Relaxed structures from a DFT study of the etch step *GeBr3 + HBr(g) → *GeBr3-Br + H (on 1 O) (HBr splitting its H-Br bond; once the site has reacted with 3 HBr) on bare rutile GeO2(110)

They can include metastable forms, forms that only their symmetry keeps from distorting, and reference structures, such as a clean host or a free molecule. Many lattices were held, and may come from another functional. Learned potentials proposed many of the starting structures, and made any amorphous part.

A slab (4 Br, 48 Ge, 4 H and 96 O atoms), relaxed in r2SCAN+rVV10 with the first 72 atoms held:
152
Lattice="10.6193 0 0 3.3333 10.0826 0 0 0 27.5" pbc="T T F"
O 6.471 0.84 6
O 8.796 2.521 6
O 11.121 4.201 6
O 2.828 5.881 6
O 5.153 7.562 6
O 7.478 9.242 6
Ge 5.308 0 7.066
Ge 7.633 1.681 7.066
Ge 9.959 3.361 7.066
Ge 12.284 5.041 7.066
Ge 3.99 6.722 7.066
Ge 6.316 8.402 7.066
O 8.778 0.096 7.162
O 4.163 1.584 7.163
O 11.103 1.776 7.162
O 6.489 3.264 7.163
O 2.809 3.457 7.162
O 8.814 4.944 7.163
O 5.135 5.137 7.162
O 11.139 6.625 7.163
O 7.46 6.818 7.162
O 2.846 8.305 7.163
O 9.786 8.498 7.162
O 5.171 9.986 7.163
Ge 10.618 0 7.459
Ge 2.324 1.68 7.459
Ge 4.649 3.361 7.459
Ge 6.975 5.041 7.459
Ge 9.3 6.722 7.459
Ge 11.626 8.402 7.459
O 6.47 0.84 8.44
O 8.796 2.52 8.44
O 11.121 4.2 8.44
O 2.827 5.881 8.44
O 5.153 7.561 8.44
O 7.478 9.242 8.44
O 10.617 0 9.256
O 2.323 1.68 9.256
O 4.649 3.361 9.256
O 6.974 5.041 9.256
O 9.299 6.722 9.256
O 11.625 8.402 9.256
Ge 6.47 0.84 10.282
Ge 8.795 2.52 10.282
Ge 11.121 4.2 10.282
Ge 2.827 5.881 10.282
Ge 5.152 7.561 10.282
Ge 7.478 9.242 10.282
O 8.347 0.692 10.391
O 4.593 0.988 10.39
O 10.672 2.372 10.391
O 6.918 2.668 10.39
O 2.378 4.053 10.391
O 9.244 4.349 10.39
O 4.704 5.733 10.391
O 11.569 6.029 10.39
O 7.029 7.413 10.391
O 3.275 7.71 10.39
O 9.355 9.094 10.391
O 5.601 9.39 10.39
Ge 1.161 0.84 10.512
Ge 3.486 2.52 10.512
Ge 5.811 4.201 10.512
Ge 8.137 5.881 10.512
Ge 10.462 7.562 10.512
Ge 12.788 9.242 10.512
O 10.617 -0.001 11.677
O 2.323 1.68 11.677
O 4.649 3.36 11.677
O 6.974 5.041 11.677
O 9.3 6.721 11.677
O 11.625 8.402 11.677
O 8.773 2.518 12.227
O 5.156 7.56 12.246
O 6.489 0.866 12.287
O 11.093 4.177 12.266
O 2.822 5.876 12.255
O 7.499 9.265 12.257
Ge 12.255 5.025 13.415
Ge 3.984 6.723 13.415
Ge 6.329 8.416 13.398
Ge 5.352 0.032 13.476
Ge 7.648 1.703 13.527
O 11.081 1.799 13.539
Ge 9.907 3.31 13.473
O 2.769 3.511 13.526
O 11.174 6.567 13.514
O 7.418 6.873 13.539
O 2.896 8.25 13.548
O 9.759 8.546 13.53
O 5.206 9.927 13.543
O 8.762 0.115 13.57
O 4.194 1.553 13.556
Ge 2.321 1.678 13.596
O 6.496 3.254 13.588
Ge 4.638 3.369 13.617
O 8.833 4.912 13.564
Ge 6.977 5.049 13.614
O 5.095 5.201 13.559
Ge 9.304 6.727 13.603
Ge 11.625 8.395 13.612
Ge 3.332 10.08 13.634
O 6.471 0.85 14.749
O 8.813 2.498 14.682
O 11.126 4.192 14.685
O 2.823 5.881 14.681
O 5.153 7.56 14.67
O 7.465 9.243 14.665
O 2.307 1.693 15.45
O 4.567 3.42 15.504
O 6.962 5.126 15.534
O 9.319 6.767 15.455
O 11.65 8.313 15.462
O 3.368 10.058 15.549
H 8.739 1.396 16.007
Ge 11.12 4.12 16.486
Ge 2.815 5.867 16.473
Ge 5.161 7.572 16.457
Ge 7.481 9.287 16.458
O 8.369 0.701 16.624
H 8.8 3.578 16.554
O 4.576 0.979 16.665
Ge 6.504 0.962 16.724
O 6.893 2.723 16.691
Ge 5.84 4.145 16.688
Ge 8.202 5.966 16.718
O 6.997 7.474 16.739
O 9.297 9.156 16.715
Ge 12.737 9.21 16.723
Ge 1.152 0.969 16.806
Ge 3.437 2.481 16.763
O 2.398 4.094 16.792
O 9.284 4.412 16.75
O 4.693 5.762 16.81
O 11.601 5.937 16.81
O 3.327 7.656 16.796
O 5.614 9.349 16.791
O 10.723 2.459 16.893
Ge 10.447 7.607 16.862
O 2.386 1.635 17.939
O 9.273 6.754 17.919
O 11.645 8.432 17.908
O 4.622 3.383 17.972
O 6.99 5.115 17.981
O 13.94 10.07 17.988
H 10.114 0.585 18.572
H 5.086 2.747 18.571
Br 6.457 0.954 19.165
Ge 7.172 5.415 19.744
Br 6.978 7.656 20.111
Br 9.138 4.512 20.413
Br 5.466 4.43 20.88
